Simulation summary

ZrNb2Te6 (C2/m, no. 12), 2D sheet, 1-layer slab / rVV10 / cleavage energy Ecl 0.5 J/m^2
MnFe5PdNi3 (P4mm, no. 99), Al_Ni defect (site 2 of 3), dopant: Al, 6.67% / PBEsol (remark: doubtful) / DOS within ~0.4 eV of EF 0.922 states/eV per atom / spin polarisation of the electronic states near the Fermi level -18.65 % / net magnetic moment of the simulation cell (spin only) 60.91 Bohr magnetons / max. atomic spin moment ms 2.710 Bohr magnetons
AgAl8 (I4/mmm) / PBEsol / V/N 16 Å³ per atom
Ga4SeSTe4 (Cm) / PBEsol / hole effective mass mh* harmonically averaged over directions 0.320 m_e / Voigt–Reuss–Hill shear modulus 17.70 GPa / Hill Young's modulus EH 43.56 GPa / Γ-point frequency of the computational cell's topmost phonon branch 357.3 cm^-1 / ΔE_mix vs. Imm2 Ga2SeTe2 and Imm2 Ga2STe2 0.628 meV per atom / Voigt-Reuss-Hill Poisson ratio ν_VRH 0.231
MgHg2ZnS4 (P3m1), Li substituting for Hg (site 2 of 2), 1 in 8 / HSE06 / computed largest Eg near the Fermi energy 1.726 eV / computed E_LUMO − E_HOMO 0.000 eV
YAuAgAl (F-43m, no. 216), Au_Al[0] defect, simulation box of 32 atoms / r2SCAN / average outward movement of the atoms coordinating the defect site 0.098 Å / maximum atomic displacement in the host lattice 0.121 Å
MnBiSe2I (C2/m, no. 12), Hf_Bi defect, substituted fraction x = 1/6 / r2SCAN (remark: not the ground state) / unit cell dimension a 13.45 Å / unit-cell edge length b 4.115 Å / c lattice constant 10.23 Å / mean distance between the dopant and its 5 nearest neighbours 2.679 Å / change in average atomic volume -0.226 %
YAgAl (P31m, no. 157), Pb_Ag defect (next to 6 Al and 3 Y), substituted fraction x = 1/9 / PBEsol / ΔE_sub 0.8 eV
Y5SiSe5 (100) (C2/m, no. 12), film thickness 18.2 Å / r2SCAN / E_surf 1.3 J/m^2
Au3Cu2 (C2/m), (001) surface, 4.5 Å film / HSE03+SOC (remark: doubtful: the k-mesh, or the interpolation on it, may be too coarse) / electron work function 4.6 eV
Mn4RhCo3 (I4/mmm), (100) surface, 4.0 Å film / BEEF-vdW / electron work function 4.1 eV
Hf2InN (P6_3/mmc, no. 194) / vdW-DF2 / DOS within ~0.4 eV of EF 0.358 states/eV per atom
NbRhAs (Pnma, no. 62) / PET-MAD-S 1.6 (machine-learned potential) / compression modulus 204 GPa
Cr3Ge (Pm-3n) / r2SCAN / unit cell dimension a 4.539 Å / mass density 8.117 g/cm3 / mean distance to the closest neighbouring atom 2.337 Å / mean separation ⟨d⟩ between chromium and its 14 closest neighbors 2.638 Å [experiment: a = 4.625 Å (A15), density = 7.68 g/cm³ (cubic, theoretical)]
Pd2Te (I4/mmm), (001) surface, 16.5 Å film / r2SCAN / electron work function 4.1 eV
Y2Pd4GaGe3 (C222), As substituting for Ge (4-fold site), 1 in 9 / r2SCAN / DOS within ~0.4 eV of EF 0.472 states/eV per atom